{"formula": "ordered Hf0.5Zr0.5Se2", "sg": "C2/m", "case": "ultrathin sheet, layer count 2", "xc": "LDA", "theoretical band gap [eV]": 0.24}